triclinic Ba4Te2PS7 [P1, #1], two solute atoms near each other | HSE06 | closest separation of the P atom pair: 2.243 Å
hexagonal Sc4Cu4PO7 [P-6m2, #187], dopant pair: middle | r2SCAN | closest separation of the P atom pair: 3.811 Å
Ag4Cu4PO5 [C2], close pair | r2SCAN | closest separation of the P atom pair: 2.298 Å
monoclinic Sr4Sn2PO7 [Cm, #8], two solute atoms near each other | r2SCAN | closest separation of the P atom pair: 2.199 Å
Ta2Sn4Pt2PSe15 [Cm], close pair | r2SCAN+rVV10 | closest separation of the P atom pair: 2.973 Å
tetragonal Cd8PS5Te2 [P-42m, #111], long dopant–dopant distance | r2SCAN | closest separation of the P atom pair: 5.952 Å
triclinic Mg7PTe8 [P1, #1], dopant pair: middle | HSE06 (remark: doubtful: a label or description may not fit the structure that was computed) | closest separation of the P atom pair: 5.505 Å
Sr3Sn12P2Se13 [P1], close pair | r2SCAN | closest separation of the P atom pair: 3.994 Å
orthorhombic Be2Cu4Sn2PS7 [Ima2, #46], dopant pair: middle | r2SCAN | closest separation of the P atom pair: 3.685 Å
triclinic SrMo6PS7 [P1, #1], two solute atoms near each other | r2SCAN | closest separation of the P atom pair: 2.811 Å
monoclinic Ir2W2PO9 [Pm, #6], dopant pair: middle | r2SCAN | closest separation of the P atom pair: 3.735 Å